Computed values

Crystal  Symmetry  Method  Result  measured
B3 aluminium arsenide  -  PET-MAD-S 1.6+D3(BJ) (machine-learned potential)  GH 40.03 GPa; Young's modulus (Voigt–Reuss–Hill average) 100.9 GPa; elastic tensor component C11 105.3 GPa; elastic tensor component C12 52.57 GPa; elastic tensor component C44 52.94 GPa; VRH Poisson's ratio 0.260  shear modulus = 42.4 GPa, Young's modulus = 116 GPa, C11 = 120 GPa, C12 = 57.5 GPa (zincblende), C44 = 59.5 GPa (zinc blende, 300 K), Poisson's ratio = 0.26 (zincblende)
Sc₂AlGa₃N₆  C2/m, No. 12  SevenNet-l3i5 (machine-learned potential)  GH 91.07 GPa; Young's modulus (Voigt–Reuss–Hill average) 236.8 GPa; maximum phonon frequency at Γ (simulation cell) 665.8 cm-1; VRH Poisson's ratio 0.300; longitudinal sound velocity vl (polycrystalline) 7.572 km/s; aggregate shear-wave velocity VS 4.047 km/s  -
ZrWN₂  P-6, No. 174  PET-OMat-S (machine-learned potential)  GH 143.4 GPa; Young's modulus (Voigt–Reuss–Hill average) 366.2 GPa; elastic tensor component C11 439.7 GPa; elastic tensor component C12 212.0 GPa; elastic tensor component C13 149.0 GPa; elastic tensor component C33 562.2 GPa  -
Hf₄PtCd  C2/m, No. 12  PET-OMat-S (machine-learned potential)  GH 46.31 GPa; Young's modulus (Voigt–Reuss–Hill average) 123.6 GPa; VRH Poisson's ratio 0.335; longitudinal sound velocity vl (polycrystalline) 3.685 km/s; aggregate shear-wave velocity VS 1.837 km/s; θD from the mean sound velocity 223.8 K  -
In₆Ga₆TeS₂Se₉  P31m, No. 157  PET-OMAD-S+D3(BJ) (machine-learned potential)  GH 18.07 GPa; Young's modulus (Voigt–Reuss–Hill average) 46.21 GPa; maximum phonon frequency at Γ (simulation cell) 307.1 cm-1  -
Al₃GaPBi₂Sb  Cm, No. 8  PET-MAD-S 1.6 (machine-learned potential)  GH 30.32 GPa; Young's modulus (Voigt–Reuss–Hill average) 76.31 GPa; maximum phonon frequency at Γ (simulation cell) 373.8 cm-1; energy relative to the composition-weighted average of Ga₄PBi₂Sb and Al₄PBi₂Sb in their I-42m forms 2.265 meV per atom; VRH Poisson's ratio 0.258; longitudinal sound velocity vl (polycrystalline) 4.180 km/s  -
TaNb₄N₅  I4/m, No. 87  PET-MAD-S 1.6 (machine-learned potential)  GH 109.4 GPa; Young's modulus (Voigt–Reuss–Hill average) 288.7 GPa; elastic tensor component C11 452.2 GPa; elastic tensor component C12 201.6 GPa; elastic tensor component C13 116.8 GPa; elastic tensor component C33 626.0 GPa  -
RuPt₃Ni₂  C2/m, No. 12  SevenNet-0 (machine-learned potential)  GH 56.60 GPa; Young's modulus (Voigt–Reuss–Hill average) 158.0 GPa; maximum phonon frequency at Γ (simulation cell) 214.7 cm-1; VRH Poisson's ratio 0.396; longitudinal sound velocity vl (polycrystalline) 4.516 km/s; aggregate shear-wave velocity VS 1.875 km/s  -
LiNbO3-type magnesium metasilicate  -  rigid-ion Morse (force field)  GH 93.32 GPa; Young's modulus (Voigt–Reuss–Hill average) 243.6 GPa; elastic tensor component C11 423.4 GPa; elastic tensor component C12 175.0 GPa; elastic tensor component C13 97.79 GPa; elastic tensor component C33 323.8 GPa  MgSiO3 (perovskite, Pnma): shear modulus = 184 GPa (isotropic aggregate value); MgSiO3 (phase not stated): Young's modulus = 90 GPa (ceramic)
InGaAlAs₃  P3m1, No. 156  PET-OMat-S (machine-learned potential)  GH 32.30 GPa; Young's modulus (Voigt–Reuss–Hill average) 81.46 GPa; elastic tensor component C11 104.4 GPa; elastic tensor component C12 34.52 GPa; elastic tensor component C13 29.64 GPa; elastic tensor component C33 114.5 GPa  -
TiVSi₄  P2₁/m, No. 11  PET-OMat-S (machine-learned potential)  GH 85.34 GPa; Young's modulus (Voigt–Reuss–Hill average) 213.0 GPa; VRH Poisson's ratio 0.248  -
Ba₂TiPbO₆  P4mm, No. 99  SevenNet-0 (machine-learned potential)  GH 61.56 GPa; Young's modulus (Voigt–Reuss–Hill average) 152.8 GPa; elastic tensor component C11 212.3 GPa; elastic tensor component C12 66.56 GPa; elastic tensor component C13 56.96 GPa; elastic tensor component C33 129.2 GPa  -